intermetallic La3RhNi2Sn3 (10-10) surface (space group P-62m), 19.2 Å thick film by BEEF-vdW (remark: doubtful: it includes the strain energy of another functional's geometry) → surface energy per unit area 1.11 J m⁻²
La5P4Sb (space group C2/m), (100) surface, 12.4 Å film by vdW-DF-cx (remark: doubtful: it includes the strain energy of another functional's geometry) → surface energy per unit area 1.57 J m⁻²
tetragonal tungsten trioxide (101) surface (space group P4/ncc), 11.0 Å thick film by r²SCAN (remark: doubtful: it includes the strain energy of another functional's geometry) → surface energy per unit area 2.57 J m⁻²
Ga2Al2AsSb3 (space group Cm), (010) surface, 8.5 Å film by PET-MAD-S 1.6 (machine-learned potential) → surface energy per unit area 0.63 J m⁻²
lutetium thallium fluoride (Lu2TlF7) (space group Cmmm), (100) face, 6.9 Å thick film by HSE → surface energy per unit area 0.36 J m⁻²
VCoNi2Si5 (space group Imm2), (010) surface, 5.7 Å film by TM (remark: doubtful: it includes the strain energy of another functional's geometry) → surface energy per unit area 2.18 J m⁻²
ZrTiAs2Te2 (space group Imm2), (100) surface, 7.2 Å film by r²SCAN (remark: doubtful: it includes the strain energy of another functional's geometry) → surface energy per unit area 1.03 J m⁻²
RhCo2Pt (space group I-4m2), (100) surface, 7.4 Å film by optB88-vdW (remark: doubtful: it includes the strain energy of another functional's geometry) → surface energy per unit area 2.51 J m⁻²
LaCoO3 (lanthanum cobaltite) (space group Pnma), (001) face, 8.1 Å thick film by PET-OMat-S (machine-learned potential) → surface energy per unit area 0.86 J m⁻²
intermetallic V3Mo2Rh (101) surface (space group P4/mmm), 5.7 Å thick film by HISS (remark: doubtful: it includes the strain energy of another functional's geometry) → surface energy per unit area 3.15 J m⁻²
barium cobalt silicide (BaCo2Si2) (space group I4/mmm), (100) face, 7.8 Å thick film by r²SCAN → surface energy per unit area 1.38 J m⁻²
Hf2TaNi (space group P4/mmm), (110) surface, 8.8 Å film by r2SCAN+rVV10 → surface energy per unit area 2.25 J m⁻²
intermetallic MgSc2Sn2 (100) surface (space group P4/mbm), 7.4 Å thick film by r2SCAN+rVV10 → surface energy per unit area 1.32 J m⁻²
MnFeCoNi (space group P3m1), (11-20) surface, 7.3 Å film by BEEF-vdW (remark: doubtful: it includes the strain energy of another functional's geometry) → surface energy per unit area 2.23 J m⁻²
intermetallic La2RhSn4 (010) surface (space group Amm2), 11.5 Å thick film by optB88-vdW (remark: doubtful: it includes the strain energy of another functional's geometry) → surface energy per unit area 1.03 J m⁻²
hafnium niobium vanadium nitride (HfNb2VN4) (space group P3m1), (11-20) face, 5.9 Å thick film by HSE (remark: doubtful: it includes the strain energy of another functional's geometry) → surface energy per unit area 2.27 J m⁻²